At the ωB97M-V//r²SCAN+rVV10 level, HBr adsorbed on α-cristobalite SiO2(101) with 4.9 Si-CH3 per nm² (coverage 0.61 × 10¹⁴ cm⁻², molecular state) (remark: not checked against measurements) shows an adsorption energy (negative if bound) of -0.28 eV.
At the RPA@PBEsol//r²SCAN+rVV10 level, aniline adsorbed on fluorinated monoclinic HfO2(-111), with 18.3 F per nm² (coverage 0.76 × 10¹⁴ cm⁻², molecular state) (remark: not checked against measurements; the surface is metastable, as it has a lower form; a bond of the surface opens) shows an adsorption energy (negative if bound) of -1.59 eV.
At the HSE06-D3//r²SCAN+rVV10 level, Hf(NEtMe)4 adsorbed on Si(100)-(2×1), with one NH2 and one H on each dimer, and every NH2 on the same side of the row (coverage 0.42 × 10¹⁴ cm⁻², molecular state) (remark: not checked against measurements) shows an adsorption energy (negative if bound) of -0.97 eV.
According to ωB97M-V//r²SCAN+rVV10, SiBr4 adsorbed on hydroxylated α-Al2O3(0001), with 15.3 bridging OH per nm² (coverage 0.73 per nm², intact) (remark: not checked against measurements) has an adsorption energy (negative if bound) of -0.56 eV.
According to rev-vdW-DF2, CO(ads) on O-precovered Ru(0001) with an O areal density of 11.8 × 10^14 cm⁻² (simulation cell of 1.02 nm² in the surface plane) (remark: this method missed its lab check on clean surfaces) has an adsorption energy E_ads (negative = bound) of -1.65 eV and a change in adsorption energy relative to the clean surface (positive = weaker binding) of 0.38 eV.
According to r²SCAN+rVV10//rev-vdW-DF2, BCl3(ads) on B-precovered Mo(321) with an B areal density of 23.4 × 10^14 cm⁻² (simulation cell of 1.11 nm² in the surface plane) (remark: the same calculation in rev-vdW-DF2 missed its lab check on clean surfaces; the surface itself rearranges; the layer rearranges into a lower form than its reference; an adsorbed state may be short-lived; the layer has a lower arrangement that the search missed) has an adsorption energy E_ads (negative = bound) of -1.01 eV and a change in adsorption energy relative to the clean surface (positive = weaker binding) of 1.65 eV.